First-principles data

BiRu$_8$Y$_6$Sb [P2/m, no. 10] by WC (remark: doubtful: it includes the strain energy of another functional's geometry) => E$_{mix}$ (ref. Y$_3$Ru$_4$Sb and Y$_3$Ru$_4$Bi, both R$\bar{3}$m) 0.281 meV/atom